Calculated properties

Within rigid-ion Morse (force field), Ba2ZrSnO6 (Fm-3m) (-1.5% uniaxial strain along [111]) is found to have an energy difference ΔE with respect to the unstrained lattice of 2.341 meV per atom and a uniaxial stress σ (positive in tension) of -3.469 GPa.
Within PET-MAD-S 1.6 (machine-learned potential), ordered Sn0.25Ge0.75O2 (Cmmm) (-3% uniaxial strain along [001]) is found to have an energy difference ΔE with respect to the unstrained lattice of 12.31 meV per atom and a uniaxial stress σ (positive in tension) of -13.45 GPa.
Within r2SCAN+D3(BJ), CdCl2 (R-3m) (+1.5% biaxial strain in the (0001) plane) is found to have an energy difference ΔE with respect to the unstrained lattice of 1.927 meV per atom and a direction-averaged in-plane stress σip (positive for tension) of 1.010 GPa.
LaY2LuO6 (Cm) (+1.5% biaxial strain in the (100) plane) was studied in PBE, where its energy difference ΔE with respect to the unstrained lattice equals 4.846 meV per atom and its direction-averaged in-plane stress σip (positive for tension) equals 3.629 GPa.
AlW3Mo4 (P2) (+1.2% shear strain between [010] and [100]) was studied in PET-MAD-S 1.6 (machine-learned potential), where its energy difference ΔE with respect to the unstrained lattice equals 0.669 meV per atom and its tangential stress equals 1.191 GPa.
zincochromite (zinc chromite) (-2.4% biaxial strain in the (001) plane) was studied in optB86b-vdW+U (remark: not the ground state; doubtful: it includes the strain energy of another functional's geometry), where its energy difference ΔE with respect to the unstrained lattice equals 17.21 meV per atom.
Within SevenNet-0 (machine-learned potential), ordered W0.5Mo0.5 (Cmme) (-0.8% biaxial strain in the (001) plane) is found to have an energy difference ΔE with respect to the unstrained lattice of 1.325 meV per atom and a direction-averaged in-plane stress σip (positive for tension) of -1.748 GPa.
Within PET-OMAD-S (machine-learned potential), AgLi5AlSn (R3m) (-0.8% uniaxial strain along [0001]) is found to have an energy difference ΔE with respect to the unstrained lattice of 0.305 meV per atom and a uniaxial stress σ (positive in tension) of -0.723 GPa.
Hf2ZrSe5Te (Cm) (-3% biaxial strain in the (100) plane) was studied in PBE+D3(BJ), where its energy difference ΔE with respect to the unstrained lattice equals 10.45 meV per atom and its direction-averaged in-plane stress σip (positive for tension) equals -2.247 GPa.
Within LDA, B2NP (P3m1) (+2% biaxial strain in the (11-20) plane, other dimensions held) is found to have an energy difference ΔE with respect to the unstrained lattice of 12.99 meV per atom and a direction-averaged in-plane stress σip (positive for tension) of 11.63 GPa.
Al2TaNbO8 (Cm) (-2.4% biaxial strain in the (010) plane) was studied in SevenNet-l3i5 (machine-learned potential), where its energy difference ΔE with respect to the unstrained lattice equals 15.78 meV per atom and its direction-averaged in-plane stress σip (positive for tension) equals -8.966 GPa.
Within MACE-MPA-0 (machine-learned potential), TaWCo6 (P-6m2) (-2.4% biaxial strain in the (11-20) plane) is found to have an energy difference ΔE with respect to the unstrained lattice of 19.30 meV per atom and a direction-averaged in-plane stress σip (positive for tension) of -10.74 GPa.
Within EAM (force field), Zr5CuPb3 (P63/mcm) (+1% biaxial strain in the (0001) plane) (remark: doubtful: it relaxed to a cell whose proportions differ from the given one's by over 8%) is found to have an energy difference ΔE with respect to the unstrained lattice of 1.128 meV per atom and a direction-averaged in-plane stress σip (positive for tension) of 0.670 GPa.
PbGeSSe (Pm) (+2.4% biaxial strain in the (001) plane) was studied in rev-vdW-DF2, where its energy difference ΔE with respect to the unstrained lattice equals 7.510 meV per atom and its direction-averaged in-plane stress σip (positive for tension) equals 1.941 GPa.
AlBNAs (P-6m2) (+0.5% biaxial strain in the (0001) plane) was studied in PBE+D3(BJ), where its energy difference ΔE with respect to the unstrained lattice equals 1.235 meV per atom and its direction-averaged in-plane stress σip (positive for tension) equals 2.643 GPa.
Within revTPSS, Pb2HfNbO6 (P4/mmm) (+1% uniaxial strain along [001]) (remark: doubtful: it includes the strain energy of another functional's geometry) is found to have an energy difference ΔE with respect to the unstrained lattice of -0.748 meV per atom.
Within MACE-MPA-0 (machine-learned potential), Hf5CN4 (R-3m) (+3% biaxial strain in the (0001) plane, other dimensions held) is found to have an energy difference ΔE with respect to the unstrained lattice of 38.88 meV per atom and a direction-averaged in-plane stress σip (positive for tension) of 16.22 GPa.
Within MACE-MPA-0 (machine-learned potential), NdIr3B2 (P6/mmm) (-1.2% uniaxial strain along [11-20]) is found to have an energy difference ΔE with respect to the unstrained lattice of 2.075 meV per atom and a uniaxial stress σ (positive in tension) of -4.050 GPa.
Mg4ZrTiO8 (C2/m) (+4.5% uniaxial strain along [001], other dimensions held) was studied in MACE-MPA-0+D3(BJ) (machine-learned potential), where its energy difference ΔE with respect to the unstrained lattice equals 20.36 meV per atom and its uniaxial stress σ (positive in tension) equals 12.21 GPa.
ordered In0.75Ga0.25N (P-43m) (+2.4% biaxial strain in the (110) plane) was studied in PBEsol, where its energy difference ΔE with respect to the unstrained lattice equals 13.50 meV per atom and its direction-averaged in-plane stress σip (positive for tension) equals 6.341 GPa.
W2As3 (C2/m) (-0.8% uniaxial strain along [100]) was studied in PET-OMat-S (machine-learned potential), where its energy difference ΔE with respect to the unstrained lattice equals 0.497 meV per atom and its uniaxial stress σ (positive in tension) equals -1.134 GPa.
YSc6N7 (C2/m) (-2% biaxial strain in the (010) plane) was studied in PBE, where its energy difference ΔE with respect to the unstrained lattice equals 13.53 meV per atom and its direction-averaged in-plane stress σip (positive for tension) equals -9.300 GPa.
Mg3CdZn4O8 (Pm) (+2.4% biaxial strain in the (001) plane, other dimensions held) was studied in PBE, where its energy difference ΔE with respect to the unstrained lattice equals 11.01 meV per atom and its direction-averaged in-plane stress σip (positive for tension) equals 5.742 GPa.
ordered In0.5Ga0.5Sb (P3m1) (+3% uniaxial strain along [1-100]) was studied in RPBE+D3, where its energy difference ΔE with respect to the unstrained lattice equals 5.430 meV per atom and its uniaxial stress σ (positive in tension) equals 1.827 GPa.